r2SCAN+rVV10 gives interstitial Cr in gamma-InSe (R3m) a Bader charge of the Cr atom in charge state +2 of 1.17 e and a Bader charge of the Cr atom in charge state +1 of 0.96 e.
r2SCAN+rVV10 gives a chromium interstitial defect in ordered GeSe<sub>0.25</sub>S<sub>0.75</sub> (P-1) (ordered alloy) a Bader charge of the Cr atom in charge state +3 of 1.14 e, a Bader charge of the Cr atom in charge state +2 of 1.13 e, a Bader charge of the Cr atom in charge state +1 of 0.91 e, a Bader charge of the Cr atom in charge state 0 of 0.94 e and a Bader charge of the Cr atom in charge state -1 of 0.97 e.